## FeRu3Co2Ni2 (Fmm2)
PBEsol results
formation energy: 0.13 eV per atom

## Zr4RuOs3Fe4Sn4 (P-43m)
r2SCAN+rVV10 results
formation energy: -0.22 eV per atom